Relaxed structures from a DFT study of Nb(CH3) adsorbed on Si-terminated NbSi2(10-12) precovered with 9.8 Si per nm²

They can include metastable forms and reference structures, such as a clean host or a free molecule. Learned potentials proposed many of the starting structures, and made any amorphous part.

A slab (CH3Nb28Si75), relaxed in rev-vdW-DF2 with the first 45 atoms held:
107
Lattice="14.3393 0 0 -4.658 10.7008 0 0 0 25" pbc="T T F"
Si 10.837 1.617 6
Si 6.56 2.243 6.037
Si -0.275 5.184 6
Si 9.787 5.81 6.037
Si 2.952 8.751 6
Si -1.325 9.377 6.037
Si 13.782 0.504 6.487
Si 2.67 4.071 6.487
Si 5.897 7.638 6.487
Nb 8.364 0.541 6.881
Si 4.105 1.081 6.863
Nb 11.592 4.108 6.881
Si 7.332 4.648 6.863
Nb 0.479 7.674 6.881
Si 10.559 8.215 6.863
Nb 0.284 2.986 7.313
Nb 3.511 6.553 7.313
Nb 6.738 10.12 7.313
Nb 1.702 0.082 7.744
Nb 4.929 3.648 7.744
Nb 8.156 7.215 7.744
Si 9.119 3.031 7.763
Si -1.993 6.598 7.763
Si 1.234 10.165 7.763
Si 12.238 1.901 8.138
Si 1.126 5.468 8.138
Si 4.353 9.035 8.138
Si 6.803 2.023 8.588
Si 2.526 2.649 8.626
Si 10.03 5.59 8.588
Si 5.753 6.216 8.626
Si -1.082 9.157 8.588
Si 8.981 9.783 8.626
Si 9.748 0.911 9.076
Si -1.364 4.478 9.076
Si 1.863 8.045 9.076
Nb 4.331 0.947 9.47
Si 0.071 1.487 9.451
Nb 7.558 4.514 9.47
Si 3.298 5.054 9.451
Nb 10.785 8.081 9.47
Si 6.525 8.621 9.451
Nb 10.589 3.393 9.901
Nb -0.523 6.96 9.901
Nb 2.704 10.526 9.901
Nb 12.007 0.484 10.344
Si 5.067 3.442 10.305
Si 8.314 7.016 10.316
Si -2.829 10.553 10.305
Nb 0.88 4.056 10.361
Nb 4.115 7.638 10.351
Si 8.212 2.277 10.698
Si 11.47 5.838 10.728
Si 0.294 9.422 10.693
Si 6.003 6.008 11.127
Si 9.243 9.577 11.144
Si 2.731 2.415 11.177
Si 1.71 6.617 11.21
Si 4.957 10.169 11.203
Si 12.838 3.065 11.278
Si 5.741 1.349 11.63
Si 8.96 4.885 11.618
Si -2.116 8.402 11.652
Si 10.367 1.864 12.028
Si 2.467 8.991 11.957
Nb 0.283 1.333 12.088
Nb 3.574 4.952 12.131
Nb 6.806 8.511 12.059
Si -0.685 5.458 12.201
Nb 3.371 0.195 12.344
Nb 6.511 3.802 12.403
Nb 9.811 7.38 12.433
Nb 7.962 0.828 12.888
Nb 11.085 4.45 12.939
Nb 0.099 8.066 12.947
Si 12.198 0.341 13.017
Si 1.329 3.688 12.962
Si 4.261 7.413 12.967
Si 4.162 2.643 13.219
Si 7.364 6.228 13.233
Si -3.522 9.758 13.265
Si 8.747 3.267 13.509
Si 1.569 5.927 13.629
Si 0.922 10.558 13.59
Si -2.224 6.739 13.706
Si 5.393 10.074 13.777
Si 12.82 2.762 13.866
Si 5.151 5.183 14.342
Si 8.384 8.675 14.3
Si 2.77 8.937 14.412
Si 14.034 0.286 14.651
Nb 10.496 1.758 14.723
Si 9.359 6.179 14.651
Si 6.014 7.808 14.725
Si -1.495 9.764 14.691
Si 0.55 2.548 14.949
Si 6.908 3.745 15.148
Si 3.963 1.302 15.199
Si 6.478 1.414 15.245
Si 1.322 7.29 15.483
Si -1.055 7.657 15.543
Si 8.444 0.14 15.6
Si 9.385 4.067 15.716
C 11.46 1.412 16.718
H 11.88 0.394 16.786
H 12.276 2.134 16.898
H 10.725 1.524 17.53

A slab (CH3Nb28Si75), relaxed in rev-vdW-DF2 with the first 45 atoms held:
107
Lattice="14.3393 0 0 -4.658 10.7008 0 0 0 25" pbc="T T F"
Si 10.837 1.617 6
Si 6.56 2.243 6.037
Si -0.275 5.184 6
Si 9.787 5.81 6.037
Si 2.952 8.751 6
Si -1.325 9.377 6.037
Si 13.782 0.504 6.487
Si 2.67 4.071 6.487
Si 5.897 7.638 6.487
Nb 8.364 0.541 6.881
Si 4.105 1.081 6.863
Nb 11.592 4.108 6.881
Si 7.332 4.648 6.863
Nb 0.479 7.674 6.881
Si 10.559 8.215 6.863
Nb 0.284 2.986 7.313
Nb 3.511 6.553 7.313
Nb 6.738 10.12 7.313
Nb 1.702 0.082 7.744
Nb 4.929 3.648 7.744
Nb 8.156 7.215 7.744
Si 9.119 3.031 7.763
Si -1.993 6.598 7.763
Si 1.234 10.165 7.763
Si 12.238 1.901 8.138
Si 1.126 5.468 8.138
Si 4.353 9.035 8.138
Si 6.803 2.023 8.588
Si 2.526 2.649 8.626
Si 10.03 5.59 8.588
Si 5.753 6.216 8.626
Si -1.082 9.157 8.588
Si 8.981 9.783 8.626
Si 9.748 0.911 9.076
Si -1.364 4.478 9.076
Si 1.863 8.045 9.076
Nb 4.331 0.947 9.47
Si 0.071 1.487 9.451
Nb 7.558 4.514 9.47
Si 3.298 5.054 9.451
Nb 10.785 8.081 9.47
Si 6.525 8.621 9.451
Nb 10.589 3.393 9.901
Nb -0.523 6.96 9.901
Nb 2.704 10.526 9.901
Si 5.074 3.45 10.308
Si 8.293 7.009 10.312
Si -2.819 10.554 10.309
Nb 12.006 0.486 10.365
Nb 0.892 4.061 10.39
Nb 4.106 7.629 10.372
Si 8.229 2.288 10.666
Si 11.422 5.844 10.697
Si 0.316 9.407 10.71
Si 2.773 2.401 11.104
Si 9.217 9.57 11.149
Si 4.944 10.144 11.149
Si 12.862 3.076 11.221
Si 6.003 6.008 11.159
Si 1.726 6.624 11.213
Si 5.748 1.341 11.593
Si 8.943 4.891 11.619
Si -2.107 8.404 11.636
Si 2.494 9.013 12.016
Nb 0.261 1.348 12.107
Si 10.403 1.878 12.11
Si -0.766 5.465 12.14
Nb 6.767 8.505 12.103
Nb 3.58 4.928 12.157
Nb 3.389 0.2 12.361
Nb 6.555 3.775 12.377
Nb 9.778 7.383 12.419
Nb 7.935 0.861 12.82
Nb 11.083 4.462 12.907
Si 4.243 7.413 13.035
Nb 0.085 8.044 12.984
Si 12.213 0.309 13.078
Si 1.703 3.316 13.124
Si -3.535 9.772 13.161
Si 4.244 2.601 13.252
Si 7.426 6.175 13.273
Si 8.866 3.199 13.488
Si 1.297 5.661 13.475
Si 5.315 10.294 13.642
Si 0.995 10.481 13.557
Si 12.815 2.82 13.741
Si -2.317 6.761 13.679
Si 5.301 5.107 14.337
Si 8.176 8.555 14.319
Si 2.391 8.463 14.505
Si 14.053 0.218 14.701
Si 9.607 6.176 14.746
Si -1.595 9.761 14.659
Si 5.953 7.55 14.819
Si 0.423 2.481 14.99
Si 7.066 3.571 15.078
Si 4.095 1.212 15.212
Si 6.69 1.228 15.21
Si 1.056 6.769 15.529
Si -1.197 7.643 15.55
Nb 10.452 8.539 15.487
Si 3.699 10.237 15.495
Si 9.645 3.984 15.651
C 10.012 9.194 17.499
H 9.036 9.606 17.785
H 10.1 8.168 17.939
H -3.528 9.818 17.932

A slab (CH3Nb28Si75), relaxed in rev-vdW-DF2 with the first 45 atoms held:
107
Lattice="14.3393 0 0 -4.658 10.7008 0 0 0 25" pbc="T T F"
Si 10.837 1.617 6
Si 6.56 2.243 6.037
Si -0.275 5.184 6
Si 9.787 5.81 6.037
Si 2.952 8.751 6
Si -1.325 9.377 6.037
Si 13.782 0.504 6.487
Si 2.67 4.071 6.487
Si 5.897 7.638 6.487
Nb 8.364 0.541 6.881
Si 4.105 1.081 6.863
Nb 11.592 4.108 6.881
Si 7.332 4.648 6.863
Nb 0.479 7.674 6.881
Si 10.559 8.215 6.863
Nb 0.284 2.986 7.313
Nb 3.511 6.553 7.313
Nb 6.738 10.12 7.313
Nb 1.702 0.082 7.744
Nb 4.929 3.648 7.744
Nb 8.156 7.215 7.744
Si 9.119 3.031 7.763
Si -1.993 6.598 7.763
Si 1.234 10.165 7.763
Si 12.238 1.901 8.138
Si 1.126 5.468 8.138
Si 4.353 9.035 8.138
Si 6.803 2.023 8.588
Si 2.526 2.649 8.626
Si 10.03 5.59 8.588
Si 5.753 6.216 8.626
Si -1.082 9.157 8.588
Si 8.981 9.783 8.626
Si 9.748 0.911 9.076
Si -1.364 4.478 9.076
Si 1.863 8.045 9.076
Nb 4.331 0.947 9.47
Si 0.071 1.487 9.451
Nb 7.558 4.514 9.47
Si 3.298 5.054 9.451
Nb 10.785 8.081 9.47
Si 6.525 8.621 9.451
Nb 10.589 3.393 9.901
Nb -0.523 6.96 9.901
Nb 2.704 10.526 9.901
Si 5.074 3.45 10.308
Si 8.293 7.009 10.313
Si -2.819 10.554 10.309
Nb 12.006 0.486 10.365
Nb 0.892 4.061 10.39
Nb 4.106 7.629 10.372
Si 8.229 2.288 10.666
Si 11.422 5.844 10.697
Si 0.316 9.407 10.71
Si 2.773 2.401 11.104
Si 9.217 9.57 11.15
Si 4.944 10.144 11.149
Si 12.862 3.076 11.221
Si 6.003 6.008 11.159
Si 1.726 6.624 11.213
Si 5.748 1.341 11.593
Si 8.943 4.891 11.619
Si -2.107 8.404 11.636
Si 2.494 9.013 12.016
Nb 0.261 1.348 12.107
Si 10.403 1.877 12.11
Si -0.766 5.464 12.14
Nb 6.767 8.505 12.103
Nb 3.58 4.928 12.157
Nb 3.389 0.2 12.361
Nb 6.554 3.775 12.377
Nb 9.777 7.384 12.42
Nb 7.935 0.861 12.819
Nb 11.083 4.461 12.907
Si 4.242 7.412 13.035
Nb 0.085 8.044 12.985
Si 12.213 0.309 13.079
Si 1.704 3.314 13.125
Si -3.535 9.772 13.161
Si 4.245 2.6 13.252
Si 7.425 6.175 13.273
Si 8.866 3.198 13.488
Si 1.296 5.66 13.474
Si 5.314 10.293 13.642
Si 0.995 10.481 13.557
Si 12.813 2.818 13.741
Si -2.315 6.76 13.678
Si 5.3 5.107 14.337
Si 8.175 8.554 14.321
Si 2.39 8.462 14.505
Si 14.052 0.217 14.701
Si 9.608 6.174 14.745
Si -1.595 9.76 14.659
Si 5.953 7.55 14.819
Si 0.422 2.479 14.989
Si 7.066 3.571 15.078
Si 4.095 1.211 15.212
Si 6.691 1.228 15.209
Si 1.055 6.767 15.529
Nb 10.452 8.537 15.485
Si 3.699 10.236 15.495
Si -1.198 7.643 15.55
Si 9.646 3.982 15.65
C 9.996 9.189 17.494
H 9.03 9.624 17.778
H 10.054 8.156 17.922
H -3.528 9.787 17.938
